First-principles data

HfZrO4 (Pc), Sr on Hf's site next to Ta on Hf's site, polar orthorhombic phase, Hf and Zr in alternate (001) planes, charge -2, spin 1/2, about C1 symmetry, nucleus: Sr with 8 O at 2.26 to 3.08 Å, part of the defect, 3.52 Å from the atom with the most spin by HSE06 hybrid DFT (remark: the sign means little, as η is near 1) -> ⁸⁷Sr quadrupolar coupling constant C_Q -45.5 MHz, electric field gradient asymmetry parameter 0.97
m-hafnium oxide, Sr_Hf–W_Hf pair, charge -2, spin 1, about C1 symmetry, nucleus: Sr with 7 O at 2.27 to 2.47 Å, part of the defect, 3.34 Å from the atom with the most spin by DD-PBE0 on HSE06 geometries -> ⁸⁷Sr quadrupolar coupling constant C_Q 49.7 MHz, atomic spin population (Voronoi partitioning) 0.001 electrons